First-principles data

1. InGaZnO₄ (amorphous, low density, 5.53 g/cm³), O atom (bonded to 2 In, 1 Ga and 1 Zn at 1.85 to 2.30 Å), quenched, defect-free, sample ID 8: r2SCAN (remark: such values missed their lab check; a learned potential made the glass) C_Q(¹⁷O) 3.59 MHz, asymmetry parameter of the nuclear quadrupole interaction 0.55